| formula | case | functional | remark | result |
|---|---|---|---|---|
| the reaction CHNC* → CH* + CN* on Sc/Si-terminated ScSi(010) (axes c < a < b) | - | r2SCAN+rVV10//rev-vdW-DF2 | not checked against measurements | reaction energy with each species adsorbed separately -1.24 eV |
| loss of one H atom from adsorbed HCOOH to the Ru(0001) surface, leaving HCOO* and H*, at a CH2CHCH2 precoverage of 2.9 per nm² | A = 1.02 nm² | optB88-vdW//rev-vdW-DF2 | not checked against measurements | reaction energy with each species adsorbed separately -1.23 eV |
| the reaction SiF2I2* → SiFI2* + F* on Si-terminated HfSi(210) (axes b < c < a) | - | RPBE//rev-vdW-DF2 | not checked against measurements; an adsorbate has partly split | reaction energy with each species adsorbed separately -1.06 eV |
| elementary step AlI2* + * → AlI* + I* on Ni2Al3(10-11) with Al termination | - | rev-vdW-DF2 | this method puts whole depositions too far uphill | reaction energy with each species adsorbed separately -0.56 eV |
| β-Si3N4(0001) (F: 6.0 nm⁻², NH: 6.0 nm⁻²) | etch step (*N)SiF3 + H(g) → *NH + SiF3(g) (H• breaking the last Si-N back bond, from the N side; once the site has reacted with 2 HF), in-plane cell area of 1.50 nm² | HSE06-D3(BJ)//r2SCAN+rVV10 | not checked against measurements | ΣE(isolated products) − ΣE(isolated reactants) 0.24 eV |
| clean W(110) | reaction NH2* → NH* + H* (ligand's decomposition on a metal; following NH3 → NH2* + H), surface supercell of 1.13 nm² | RPBE//r2SCAN+rVV10 | not checked against measurements | reaction energy -0.80 eV; reaction energy for forming the product at the most favourable site found -0.85 eV |
| hydroxylated m-HfO2(-111) with 2.3 terminal and 2.3 bridging OH groups per nm² | reaction O-H* + VCl4 → O-VCl3* + HCl (first ligand exchange), surface supercell of 1.31 nm² | RPBE//r2SCAN+rVV10 | not checked against measurements | energy of the separated products relative to the separated reactants, at the best site found -0.62 eV |
| reaction CH3C(C)CH2* → CH2C(C)CH2* + H* on Al-terminated D023-ZrAl3(110) | - | r2SCAN+rVV10//rev-vdW-DF2 | not checked against measurements | reaction energy with each species adsorbed separately -0.02 eV |
| fluorinated bixbyite In2O3(111), with 3.4 F per nm² | ligand transfer F* + GaCl3 → Cl* + GaFCl2, which hands Cl to a top In atom (originally bonded to 3 O and 3 F), 1.78 nm² cell | RPBE//r2SCAN+rVV10 | not checked against measurements | energy change of reaction, separated reactants to products after desorption 0.15 eV; reaction energy before product desorption, relative to the separated reactants -0.74 eV; E_des of the gaseous product 0.88 eV |
| unpassivated clean GaAs(110) surface | reaction Ga(CH3)3(g) → Ga(CH3)2* + CH3* (dissociative adsorption; Ga(CH3)2 goes to the As atom and CH3 to the Ga atom) at two top atoms that face each other across a trough (bare Ga and bare As), surface supercell of 1.35 nm² | HSE06-D3(BJ)//r2SCAN+rVV10 | not checked against measurements | energy change on going from the separated reactants to the product -1.29 eV |
| silicon (100) surface in the 2×1 reconstruction with one chlorine atom at each end of every dimer | etch step (*Si)2SnCl2 + Cl2(g) → (*Si)SnCl3 + *SiCl (Cl2 breaking the Sn-Si back bond; once the site has reacted with 1 Cl2; Sn in place of the reacting Si atom), in-plane cell area of 1.18 nm² | HSE06-D3(BJ)//r2SCAN+rVV10 | not checked against measurements; includes the strain of a crowded layer; other bonds change too | E_rxn (product minus isolated reactants) -2.63 eV |
| elementary step MoBr3* → MoBr2* + Br* on Si-terminated MoSi2(10-11) (hexagonal phase) | - | rev-vdW-DF2 | this method puts whole depositions too far uphill; the surface itself rearranges | reaction energy with each species adsorbed separately -0.47 eV |
| low-cristobalite SiO2(101) with 4.9 single silanol groups per square nanometre | reaction O-H* + Ni(iPr-amd)2 → O-Ni(iPr-amd)* + HiPr-amd (first ligand exchange; iPr-amd = N,N'-diisopropylacetamidinato), surface supercell of 1.63 nm² | HSE06-D3(BJ)//r2SCAN+rVV10 | not checked against measurements; the path was followed in a higher electronic state | reaction energy ΔE, separated reactants → adsorbed products (before desorption) -1.70 eV; product desorption energy 1.25 eV |
| the reaction Hf(NH3)Cp2Cl* → Hf(NH3)Cp2* + Cl* on Hf/N-terminated HfN(100) | - | optB88-vdW//rev-vdW-DF2 | this method puts whole depositions too far uphill | reaction energy with each species adsorbed separately -1.09 eV |
| the reaction Al(C2H5)Cl2* → Al(C2H5)Cl* + Cl* on Al-terminated NiAl(100) | - | rev-vdW-DF2 | this method puts whole depositions too far uphill | reaction energy with each species adsorbed separately 0.02 eV |
| reaction Cu(hfac)(vtms)* → Cu(vtms)* + hfac* on Al/Cu-terminated η2-CuAl(001) (axes b < c < a) | hfac: hexafluoroacetylacetonate, vtms: vinyltrimethylsilane, SiC5H12 | r2SCAN+rVV10//rev-vdW-DF2 | this method puts whole depositions too far uphill | reaction energy with each species adsorbed separately -0.29 eV |
| CH3CH2I(ads) → C2H5(ads) + I(ads) on the Pt(111) surface | - | r2SCAN+rVV10//rev-vdW-DF2 | not checked against measurements | reaction energy with each species adsorbed separately -1.41 eV |
| surface reaction cyclo[C(CH3)N(CH3)SiHN(CH3)]* -> cyclo[C(CH3)N(CH3)SiN(CH3)]* + H* on mixed Ni–Si-terminated NiSi(010) (cell setting with b < a < c) | - | RPBE//rev-vdW-DF2 | not checked against measurements | reaction energy with each species adsorbed separately 0.13 eV |
| surface reaction HCHO_ads → HCO_ads + H_ads on Rh(111) with 11.9 × 10¹⁴ cm⁻² of preadsorbed F | A = 1.01 nm² | RPBE//rev-vdW-DF2 | not checked against measurements; an adsorbed state may be short-lived | reaction energy with each species adsorbed separately 1.44 eV |
| SiF4(ads) → SiF3(ads) + F(ads) on the Ir(100) surface | - | RPBE//rev-vdW-DF2 | not checked against measurements | reaction energy with each species adsorbed separately 0.52 eV |
| the reaction CH3CHCH2* → CH2CHCH2* + H* on N/Ti-terminated TiN(100) | - | RPBE//rev-vdW-DF2 | not checked against measurements | reaction energy with each species adsorbed separately 0.51 eV |
| amorphous phase of GeO2 | reaction Ge-O + CH3OH → Ge-OCH3 + H-O of one molecule with one Ge-O bond, attack on Ge bonded to 4 O, cleaving one typical 1.74 Å bond to O that bridges 2 Ge at 126° | PBE0-D3(BJ) on r2SCAN+rVV10 geometries | the same calculation in r2SCAN+rVV10 missed its lab check on reaction energies; a learned potential made the glass | ΔE_rxn (vs. free molecule + empty glass, negative = favourable) 0.52 eV |
| the reaction AlH(CH3)I* → AlHI* + CH3* on Al/Cu-terminated θ-CuAl2(101) | - | rev-vdW-DF2 | this method puts whole depositions too far uphill | reaction energy with each species adsorbed separately 0.25 eV |
| the reaction CHOH* → CH* + OH* on Si/Ti-terminated C54-TiSi2(131) (axes a < b < c) | - | rev-vdW-DF2 | not checked against measurements | reaction energy with each species adsorbed separately -1.68 eV |